- amorphous indium zinc oxide with an atomic In:Zn ratio of 2:1, Zn atom (bonded to 5 O at 1.96 to 2.33 Å), sample 8, generated by quenching, no defect introduced: r2SCAN with semicore states (remark: such values missed their lab check; a learned potential made the glass) ⁶⁷Zn quadrupolar coupling constant C_Q -22.3 MHz
- the gas-phase oxidative addition Rh(Me-amd)(CO)2 + H2O → RhH(Me-amd)(OH)(CO)2, Me-amd: N,N'-dimethylacetamidinate: ωB97X-D3(BJ) activation entropy ΔS‡ at 298 K and 1 bar for the singlet pathway from isolated reactants -147.5 J/(mol K), ZPE contribution to ΔH‡ relative to the separated reactants on the singlet surface -2.2 kJ mol⁻¹
- NV [P-6m2], bismuth diffusing by the vacancy mechanism, occupying the V lattice site, associated with a missing V atom: optB86b-vdW on r2SCAN geometries (remark: the same calculation in r2SCAN missed its lab check; a structure wasn't relaxed in its final electronic state) extrinsic diffusion activation energy (fixed vacancy concentration) 1.95 eV
- w-AlN, Os_{Al}, charge 0, spin 1/2, about Cs symmetry, nucleus: N with 3 Al at 1.85 to 1.88 Å and 1 Os at 2.04 Å, 2.04 Å from the atom with the most spin, mean of 2 alike: r2SCAN on HSE06 geometries CQ(¹⁴N) 1.95 MHz, local spin population from Voronoi analysis 0.086 electrons
- cleavage of the Si-N bond in Si(OH)3-NHSi(OH)3 (Si3N4 cluster model) by aqueous HF in the presence of H3PO4, extra explicit H2O: 3, etchant: 1 mol/L, preassociated, mechanism: associative: PBE0-D3(BJ)/SMD//B3LYP-D4 (remark: this method missed its lab check; rough, as its top isn't a saddle; ωB97M-V's Si-N barriers are far below those from measured etch rates) Δ‡G at 25 °C (greatest increase from the reactants or any preceding local minimum) 24.9 kJ mol⁻¹, log10 of the reaction rate per bond in 1/s from the Eyring equation at 25 °C with the preassociated etchant complex at 1 M 8.4
- amorphous indium zinc oxide with an atomic In:Zn ratio of 1:1, Zn atom (bonded to 4 O; 3.15 Å from the defect) at an O vacancy (charge +2; the missing O was bonded to 4 In; nearest metals In at 2.3 Å, In at 2.5 Å, In at 2.7 Å, In at 2.8 Å and Zn at 3.1 Å): HSE06 on r2SCAN geometries (remark: such values missed their lab check; a learned potential made the glass; includes a lasting rearrangement of the glass) ⁶⁷Zn quadrupolar coupling constant C_Q 25.7 MHz
- wurtzite GaN [P63mc], Be on Ga's site next to Mg on Ga's site, charge -1, spin 1/2, about C1 symmetry, nucleus: N with 1 Be at 1.83 Å and 3 Ga at 1.94 to 1.96 Å, 2.79 Å from the atom with the most spin: HSE principal component of A(¹⁴N) with the smallest absolute value 8.04 MHz, ¹⁴N HFC principal value Aii (second largest in magnitude) 8.11 MHz, A(¹⁴N) principal value (largest in magnitude) 24.6 MHz, core contribution to A_iso(¹⁴N) -5.43 MHz
- Ga on Si's site near the interface of SiO2 on the polar faces of GaN, 2.0 Å into the amorphous SiO2 from interface 1, the Ga face, (0001), of GaN against SiO2, at a site bonded to 4 O: HISS (remark: one site in one model; involves a charge at which the stack's own anions bond to each other; the same calculation in HSE06 missed its lab check) effective correlation energy U_eff at charge state 0 0.61 eV
- wurtzite ZnO [P63mc], Li on Zn's site next to a vacancy of Zn, charge -1, spin 1, about C1 symmetry, nucleus: Zn with 4 O at 1.94 to 2.00 Å, 5.33 Å from the atom with the most spin: PBEsol on HSE06 geometries (remark: the isotropic part lacks core polarization) isotropic hyperfine coupling constant of ⁶⁷Zn -6.94 MHz, Zn-67 anisotropic HFCC A_dip (A∥ = A_iso + 2A_dip) -0.84 MHz
- ligand exchange Nb(N(CH3)2)5 + Al(CH3)3 → Nb(N(CH3)2)4(CH3) + Al(N(CH3)2)(CH3)2 in the gas phase: r2SCAN-D4//ωB97X-D3(BJ) (remark: not checked against measurements; the saddle lies below the separated products) ΔH‡(298 K) relative to separated reactants on the singlet surface -16.2 kJ mol⁻¹
- cubic SZn, Na_{Zn}-Al_{Zn} pair, lowest formation energy configuration for each q: DD-r2SCAN (remark: not checked against measurements) relaxation volume in charge state 0 12.0 Å³, minimum dE_f/dε over defect orientations for biaxial tensile strain in the (001) plane, charge state 0 -56 meV/%, upper bound over defect orientations of the formation energy change per unit tensile biaxial strain in the (001) plane, defect charge 0 -44 meV/%, strain derivative of the defect formation energy for uniaxial stress along [110] (tensile strain positive), charge state 0, minimum over defect orientations -33 meV/%, dE_f/dε for uniaxial stress ∥ [110] (ε > 0 in tension, q = 0, max. over orientations) -21 meV/%
- amorphous indium zinc oxide with an atomic In:Zn ratio of 1:2, O atom (bonded to 1 In and 3 Zn; 2.69 Å from the defect) at interstitial H (charge -1; as a hydroxyl; nearest metals Zn at 2.4 Å, Zn at 2.4 Å, Zn at 2.4 Å, Zn at 2.4 Å and In at 2.5 Å): LAK on r2SCAN geometries (remark: such values missed their lab check; a learned potential made the glass; it may ionize in a larger cell; metals trap two of the electrons, and in HSE06 such forms are almost never as stable as charge +1; the sign means little, as η is near 1) ¹⁷O quadrupole coupling constant (C_Q) -2.46 MHz
- bare β-Ga2O3(010), ordered monolayer of the thiol C12H26S (R-SH → RS* + H*, R = dodecyl, H* on a surface anion), 1.46 molecules per nm², 1 per cell: rev-vdW-DF2 (remark: this kind of calculation missed its lab check) ML thickness (top atom of uncoated substrate to top atom of film, leaving out H) 5.7 Å
- diamond-cubic Ge, Li_{i}-Al_{Ge} pair, at the measured lattice, charge 0, atom: Al with 4 Ge at 2.41 to 2.49 Å and 1 Li at 2.55 Å, part of the defect: r²SCAN QTAIM atomic charge of Al in the ground state 1.77 e
- N2O adsorbed on the Mo(110) surface with 2.3 preadsorbed EtCp ligands per nm², A = 1.75 nm²: optB88-vdW//rev-vdW-DF2 (remark: the same calculation in rev-vdW-DF2 missed its lab check on clean surfaces; an adsorbed state may be short-lived; it may split as it lands) ΔE_ads (negative for stable adsorption) -3.27 eV
- gaseous Hf(NMe2)(OMe), name: (dimethylamido)(methoxo)hafnium: G0W0@ωB97X-D3(BJ)//ωB97X-D3(BJ) (remark: not checked against measurements) negative of the energy of occupied level 1 relative to vacuum, counted from the highest, degenerate levels grouped 6.2 eV, negative of the energy of occupied level 2 relative to vacuum, counted from the highest, degenerate levels grouped 8.7 eV, negative of the energy of occupied level 3 relative to vacuum, counted from the highest, degenerate levels grouped 10.9 eV, negative of the energy of occupied level 4 relative to vacuum, counted from the highest, degenerate levels grouped 11.6 eV, negative of the energy of occupied level 5 relative to vacuum, counted from the highest, degenerate levels grouped 13.3 eV, negative of the energy of occupied level 6 relative to vacuum, counted from the highest, degenerate levels grouped 14.0 eV
- Si3Ge in the P-4m2 structure with 0.694% substitution of Si by Ga (2.5×10²⁰ cm⁻³), chemically ordered alloy, neutral supercell dopants, site coordinated by 2 Si + 2 Ge, host r2SCAN lattice constants, mm2 site symmetry, SOC neglected: LAK on r2SCAN geometries (remark: not checked against measurements; another form is close in energy, and other methods may prefer it) Fermi level position below the VBM in a rigid-band model of the undoped host with the same number of holes 0.143 eV, rigid-band density of states at the Fermi level of the undoped host at the same hole concentration 2.9e+21 per eV per cm³
- ordered Hf0.5Zr0.5O2 [Pc], C_{O}-C_{O} pair, polar orthorhombic phase, Hf and Zr in alternate (001) planes, charge +1, spin 1/2, on the O site with 2 Hf and 2 Zr at a mean 2.19 Å and the O site with 2 Hf and 2 Zr at a mean 2.19 Å, about C1 symmetry, nucleus: Zr with 6 O at 1.97 to 2.43 Å and 2 C at 2.28 to 2.32 Å, 2.28 Å from the atom with the most spin: PBEsol on HSE06 geometries (remark: hardly checked against measurements for such a metal; this charge is never the stable one; much of the isotropic part may be the PAW potential's error; the isotropic part is numerically unsure by about 3 MHz; the orbital term is left out, and may be large; the isotropic part lacks core polarization) isotropic hyperfine parameter a for zirconium-91 20.4 MHz
- amorphous phase of In-Ga-Zn-O with 2:3:1 cation stoichiometry, O atom (neighbours Ga at 1.87 Å (which has 4 O), Ga at 1.88 Å (4 O), Ga at 1.92 Å (4 O); 2.9 Å from the defect) at an O vacancy (charge 0; the missing O was bonded to 1 In and 2 Ga; nearest metals Ga at 1.6 Å, In at 1.7 Å, Ga at 2.8 Å, Ga at 3.2 Å and Ga at 3.6 Å): r2SCAN with half a core hole (remark: such values missed their lab check; a learned potential made the glass; includes a lasting rearrangement of the glass) E_onset(with defect) − E_onset(without defect) for the same atom's O K-edge absorption 0.38 eV, O K-edge XAS spectral centroid relative to that of the same atom in the absence of the defect 0.20 eV
- the reaction N2H4* → 2 NH2* on Ru(0001) precovered with 2.9 tmm per nm², 1.02 nm² cell, tmm: trimethylenemethane: optB88-vdW//rev-vdW-DF2 (remark: not checked against measurements) reaction energy at infinite separation of the adsorbed species -1.77 eV
- a shorted capacitor of polar (Pca21) ZrO2 (001) between Ti-ended TiN(111) electrodes, 8 cation planes thick, rock-salt TiN strained to fit the film, abrupt single-domain model, polarization counted from cubic fluorite, with 1/2 O removed and 1/2 F added for each outermost cation at its top interface, at the bottom electrode: r2SCAN+rVV10 (remark: this method missed its lab check; a band edge is near the Fermi level in r2SCAN+rVV10, so carriers may spill into the film; includes any change in the interface's bonding) effective screening length of the electrodes 0.058 Å
- wurtzite ZnO with 8.33% Na and 8.33% Sc on the cation sublattice, stress-free, Zn40Na4Sc4O48 SQS supercell, one configuration: r2SCAN+rVV10 (remark: not checked against measurements) longitudinal wave velocity along the c axis at constant electric displacement 6.00 km/s
- the aqueous cleavage of the Si-C bond of SiF3-CH2SiH3 (a cluster model of SiC or SiCO) by H3PO4, 3 further explicit waters, etchant at 1 mol/L, associative path: r2SCAN-D4/SMD//B3LYP-D4 (remark: this method missed its lab check; the change with temperature is unreliable) per-bond log10 TST rate (rate in s⁻¹) for 1 M etchant at T = 80 °C -8.7, per-bond log10 TST rate (rate in s⁻¹) for 1 M etchant at T = 160 °C -6.7
- CdS [F-43m], under [100] uniaxial tensile stress: r²SCAN (remark: past the first instability in r2SCAN) deformation energy ΔE at 25% strain in tension 189.1 meV per atom, deformation energy ΔE at 27.5% strain in tension 233.6 meV per atom, deformation energy ΔE at 30% strain in tension 282.9 meV per atom, deformation energy ΔE at 32.5% strain in tension 336.7 meV per atom, deformation energy ΔE at 35% strain in tension 394.9 meV per atom, deformation energy ΔE at 37.5% strain in tension 456.8 meV per atom